{"compound": "CdZn4O5", "space_group": "I-4m2", "method": "PBEsol", "remark": "doubtful: the gap is so narrow that the bands may be inverted", "orientationally averaged effective hole mass (harmonic average) [m_e]": 0.180}
{"compound": "rhombohedral Mg2AlIn3O8", "space_group": "#166", "method": "PBEsol", "orientationally averaged effective hole mass (harmonic average) [m_e]": 1.312, "modulus of rigidity (Hill average) [GPa]": 66.33, "modulus of elasticity (Hill average) [GPa]": 173.2, "stiffness matrix element C11 [GPa]": 243.6, "stiffness matrix element C12 [GPa]": 107.9}
{"compound": "ScGaAl2N4", "space_group": "P2/m", "method": "mBJ", "orientationally averaged effective hole mass (harmonic average) [m_e]": 0.659}
{"compound": "tetragonal SrMgAsBr", "space_group": "#129", "method": "TASK", "orientationally averaged effective hole mass (harmonic average) [m_e]": 1.110}
{"compound": "monoclinic HgIn2SnI4", "space_group": "#12", "method": "PBEsol", "orientationally averaged effective hole mass (harmonic average) [m_e]": 0.281, "modulus of rigidity (Hill average) [GPa]": 7.24, "modulus of elasticity (Hill average) [GPa]": 19.39, "highest zone-center phonon frequency of the computed cell [cm^-1]": 110.2, "Hill-averaged Poisson ratio": 0.340, "longitudinal sound velocity vl (polycrystalline) [km/s]": 2.189}
{"compound": "monoclinic LaYAg2Te4", "space_group": "#4", "method": "N12", "orientationally averaged effective hole mass (harmonic average) [m_e]": 0.467, "ΔE_mix vs. P212121 YAgTe2 and P212121 LaAgTe2 [meV/atom]": 4.711}
{"compound": "NaLaAuAs", "space_group": "F-43m", "method": "WC", "orientationally averaged effective hole mass (harmonic average) [m_e]": 0.631}
{"compound": "orthorhombic YLuAt6", "space_group": "#38", "method": "r²SCAN+D3(BJ)", "orientationally averaged effective hole mass (harmonic average) [m_e]": 0.956, "highest zone-center phonon frequency of the computed cell [cm^-1]": 163.8, "ΔE_mix vs. Cmcm LuAt3 and Cmcm YAt3 [meV/atom]": 0.890}
{"compound": "monoclinic La7YSe12", "space_group": "#5", "method": "r2SCAN", "remark": "doubtful", "orientationally averaged effective hole mass (harmonic average) [m_e]": 1.204}
{"compound": "monoclinic Y2GaCu3O6", "space_group": "#12", "method": "AM05", "remark": "doubtful", "orientationally averaged effective hole mass (harmonic average) [m_e]": 2.559}
{"compound": "monoclinic LaIn2SbTe6", "space_group": "#6", "method": "r²SCAN+rVV10", "orientationally averaged effective hole mass (harmonic average) [m_e]": 0.543}
{"compound": "rhombohedral KNaNb2O6", "space_group": "#160", "method": "r²SCAN+D3(BJ)-ATM", "remark": "doubtful", "orientationally averaged effective hole mass (harmonic average) [m_e]": 1.607}
{"compound": "monoclinic NaC2O2", "space_group": "#12", "method": "TASK", "remark": "doubtful", "orientationally averaged effective hole mass (harmonic average) [m_e]": 3.251}
{"compound": "orthorhombic Lu2Sc2S4BrCl3", "space_group": "#42", "method": "r2SCAN", "remark": "doubtful", "orientationally averaged effective hole mass (harmonic average) [m_e]": 0.681}
{"compound": "rhombohedral MgCdZn3S5", "space_group": "#160", "method": "TASK", "orientationally averaged effective hole mass (harmonic average) [m_e]": 0.683}
{"compound": "CaSnSeTe", "space_group": "Pmm2", "method": "LDA", "orientationally averaged effective hole mass (harmonic average) [m_e]": 0.094}
{"compound": "CdZn5S5Se", "space_group": "P3m1", "method": "r²SCAN+D3(BJ)", "orientationally averaged effective hole mass (harmonic average) [m_e]": 0.472}
{"compound": "NaGeP", "space_group": "P63mc", "method": "PBEsol", "orientationally averaged effective hole mass (harmonic average) [m_e]": 0.434, "modulus of rigidity (Hill average) [GPa]": 27.98, "modulus of elasticity (Hill average) [GPa]": 68.92, "stiffness matrix element C11 [GPa]": 109.1, "stiffness matrix element C12 [GPa]": 23.49}
{"compound": "trigonal SrCa2F6", "space_group": "#162", "method": "vdW-DF3-opt2", "remark": "doubtful", "orientationally averaged effective hole mass (harmonic average) [m_e]": 3.572}
{"compound": "B3PN2", "space_group": "Cmcm", "method": "rVV10", "remark": "doubtful: the cells may differ in a second way, such as a distortion that only some of them made, so their differences needn't come from the stated change", "orientationally averaged effective hole mass (harmonic average) [m_e]": 0.291}
{"compound": "tetragonal Cs5AuO2Te", "space_group": "#123", "method": "PBEsol", "remark": "doubtful", "orientationally averaged effective hole mass (harmonic average) [m_e]": 1.665}
{"compound": "In3AlAs2SbP", "space_group": "Cm", "method": "HISS+SOC", "orientationally averaged effective hole mass (harmonic average) [m_e]": 0.162, "ΔE_mix vs. Cmm2 In3AlAs2Sb2 and Cmm2 In3AlAs2P2 [meV/atom]": 17.73}
{"compound": "trigonal KNaCu2Te2", "space_group": "#164", "method": "r2SCAN", "orientationally averaged effective hole mass (harmonic average) [m_e]": 0.226}
{"compound": "hexagonal BaPdO3", "space_group": "#186", "method": "PBEsol", "remark": "doubtful", "orientationally averaged effective hole mass (harmonic average) [m_e]": 3.161}